First-principles data

When neutral Mn on the As site (MnAs) in RbMnAs (P4/nmm) (24-site supercell) is calculated with optB88-vdW (remark: doubtful: this method may have relaxed the cell to another structure than the given one), the D(E) averaged from about 0.4 eV below to about 0.4 eV above EF is 0.708 states/eV per atom, the spin polarization near the Fermi level is 7.28 %, the M_tot per cell is 1.657 μ_B and the maximum spin magnetic moment on a single atom is 3.146 μ_B. When the (110) surface of Sc5PdGa4 (P4/mmm) (7.0 Å film) is calculated with WC (remark: doubtful: it includes the strain energy of another functional's geometry), the γ_surf is 1.5 J/m^2. When Fe2Co2Al7 (C2/m) is calculated with PET-OMat-S (machine-learned potential), the average volume per atom is 13 Å³ per atom. When In3Al2P4Sb (R3m) is calculated with r2SCAN, the average volume per atom is 25 Å³ per atom. We ran PBEsol on Pd3Se4 (C2/m) and found that its K0 is 94 GPa. When Cr substituting for Ge in CuInGeO4 (Cc) (1 in 4) is calculated with vdW-DF2 (remark: doubtful: it includes the strain energy of another functional's geometry), the substitution energy E_sub is -1.8 eV. When a neutral vacancy on the I sublattice (VI) in Mo3Se3I (R-3) (28-site supercell) is calculated with PBEsol+DMFT, the largest local d moment surviving at long times in the paramagnet is 0.272 μ_B and the largest instantaneous d-shell moment m_inst is 1.738 μ_B. We ran mBJ on K2O6ICl (Pm) (remark: doubtful) and found that its hole effective mass (harmonic mean over directions) is 1.314 m₀.